GFN1-xTB (tight binding) predicts that In₄P₃As (P3m1) (remark: without LO-TO splitting) has a top optical phonon of 346 cm-1.